When a complex of a substitutional Ba impurity at the Hf site and a substitutional S impurity at the O site (BaHf–SO) in m-HfO2 (q = +2, 3-fold coordinated O site, host O–Hf bond lengths 2.04–2.14 Å) is calculated with DFT-r2SCAN (remark: such values missed their lab check), the initial-state shift in O 1s core-electron binding energy (ΔCEBE) from its perfect-crystal value, for a single atom 1.7 Å from the defect center is 2.31 eV, the initial-state shift in O 1s core-electron binding energy (ΔCEBE) from its perfect-crystal value, for a single atom 1.8 Å from the defect center is 2.24 eV, the initial-state shift in O 1s core-electron binding energy (ΔCEBE) from its perfect-crystal value, for a single atom 3.1 Å from the defect center is 0.81 eV, the initial-state O 1s core-level binding-energy shift relative to the perfect crystal (single atom 3.2 Å from the defect center, lower value of the 2 inequivalent sites at that distance) is -0.02 eV, the O 1s BE(defective) − BE(pristine), initial state only, single atom, higher-valued of 2 kinds of site at 3.2 Å from the defect centre is 1.12 eV and the initial-state shift in O 1s core-electron binding energy (ΔCEBE) from its perfect-crystal value, for a single atom 3.3 Å from the defect center is 0.75 eV.